host In-O bond close to the interface of an amorphous HfO2 film on amorphous In3GaZn2O8, 2.3 Å into the amorphous In3GaZn2O8 from interface 1, total charge 0, reaction: among the atoms of In-O + HF, a step that breaks O-H and forms O-H; HISS (remark: one path at one site in one model; a more direct path may be much lower; not checked against measurements); transition-state energy relative to the isolated neutral site and gas-phase HF: 1.33 eV
a regular Al-O bond near the interface of amorphous Al2O3 on amorphous In3GaZn2O8, 2.8 Å into the amorphous Al2O3 from interface 2, total charge 0, reaction: among the atoms of Al-O + HF, a step that breaks O-Al, Al-O, Al-O and O-H and forms Al-O, Al-O and O-H; r²SCAN (remark: one path at one site in one model; a more direct path may be much lower; an end point may not be fully relaxed; more than one step, with one saddle converged; not checked against measurements); transition-state energy relative to the isolated neutral site and gas-phase HF: 0.33 eV